DFT results

formula, space group, case, method, remark, result
rhombohedral BaPdNiGa, R3m, -, r2SCAN meta-GGA, -, DOS near EF (about ±0.4 eV) 0.519 states/eV per atom
orthorhombic Mg5Zn2In, Fmmm, "cadmium incorporated on the indium sublattice, substituted fraction x = 1/4", r2SCAN meta-GGA, "doubtful: the k-mesh, or the interpolation on it, may be too coarse", unit-cell edge length a 9.919 angstrom; lattice parameter b 10.18 angstrom
monoclinic Ca2N2S, C2/c, "(010) facet, d_slab = 3.9 Å", TM, -, valence band maximum below the vacuum level 2.98 eV
tetragonal CrRh2, I4/mmm, "(110) facet, d_slab = 9.4 Å", r2SCAN meta-GGA, -, surface energy γ 2.62 J m⁻²
rhombohedral ZrCo3B2, R-3m, "titanium incorporated on the zirconium sublattice (site 1 of 2), substituted fraction x = 1/6", PET-OMAD-S (machine-learned potential), -, energy of substitution 0.24 eV
rhombohedral Mg3Zr2, R-3m, "niobium incorporated on the zirconium sublattice, substituted fraction x = 1/14", HISS, -, DOS near EF (about ±0.4 eV) 0.514 states/eV per atom
rhombohedral Hf5Al2N3, R-3m, "gallium incorporated on the aluminum sublattice, substituted fraction x = 1/8", r2SCAN meta-GGA, -, DOS near EF (about ±0.4 eV) 0.310 states/eV per atom
Li2AuSn2, I41/amd, "(001) surface, 14.7 Å film", r2SCAN+SOC, -, vacuum work function 3.88 eV